zinc at the coincidence-lattice interface of molybdenum (110) with the aluminum-terminated (0001) face of α-phase Al2O3 (minimum-energy site, areal solute density 1/0.77 nm⁻², commensurate 11:4 surface cells, θ = 7.1°, ε(Al2O3) = 2.4%, -3.9%) was studied in DFT (r2SCAN) (remark: an idealized interface, with no sites tried inside the Al2O3), where its distance from the Zn solute to the nearest O atom equals 1.95 Å, its distance from the Zn solute to the nearest Mo atom equals 2.44 Å, its distance from the Zn solute to the nearest Al atom equals 2.49 Å, its QTAIM charge of the Zn solute equals -0.08 e and its Voronoi polyhedral volume of the Zn solute atom equals 14.1 Å^3.